Calculations on Ti3Ge in Pm-3m, cubic with r2SCAN+SOC yield a D(E) averaged from about 0.2 eV below to about 0.2 eV above E_F of 1.030 states/eV per atom.
Calculations on MoIr5 in Cmmm (at 16 GPa) with GAM yield a D(E) averaged from about 0.2 eV below to about 0.2 eV above E_F of 0.741 states/eV per atom.
Calculations on Ba2MgCu in R3m with GGA-PBEsol yield a lowest Γ-point phonon frequency excluding acoustic modes (imaginary reported as negative) of 46.13 cm-1, a phonon-limited in-plane resistivity ρ_ab at 300 K of 41.25 μΩ-cm, a phonon contribution to the c-axis resistivity at 300 K of 81.53 μΩ-cm, an electron-phonon interaction constant lambda of 0.435 and an electronic mean free path at T = 300 K of 4.463 nm.
With WC, we obtain for YNb2Ge2 in I4/mmm a D(E) averaged from about 0.2 eV below to about 0.2 eV above E_F of 0.316 states/eV per atom.
Calculations on GaAl3N3As in Pm with PET-OMat-S (machine-learned potential) (remark: without LO-TO splitting) yield an ω_max(Γ) of 714 cm-1.
With r2SCAN+rVV10, we obtain for ordered ScClI1.5Br0.5 in P1, triclinic (remark: doubtful: it includes the strain energy of another functional's geometry) a formation energy of -2.05 eV per atom.
With GGA-PBEsol, we obtain for Au2CuPd2Sn in R3m, rhombohedral a formation energy of -0.11 eV per atom.
Calculations on defect chalcopyrite cadmium indium telluride with PET-OMat-S (machine-learned potential) yield a formation energy of -0.39 eV per atom.